First-principles data

Compound	System	Theory	Remark	Film thickness from the topmost atom of the uncoated substrate to the topmost atom of the monolayer, ignoring hydrogen [Å]
bare (111)-oriented aluminum surface	ordered monolayer of the thiol C6H6S (R-SH → RS* + ½ H2, R = phenyl), grafting density 4.15 molecules/nm², 2 per simulation cell	rev-vdW-DF2	this kind of calculation missed its lab check	5.7
β-Si₃N₄(0001) terminated with 6.0 OH nm⁻² and 6.0 NH nm⁻²	ordered monolayer of the silanetriol C7H10O3Si (O-H* + R-Si(OH)3 → O-Si(OH)2R* + H2O, R = benzyl), grafting density 2 molecules/nm², 1 per simulation cell	rev-vdW-DF2	this kind of calculation missed its lab check; the silanes aren't cross-linked	4.1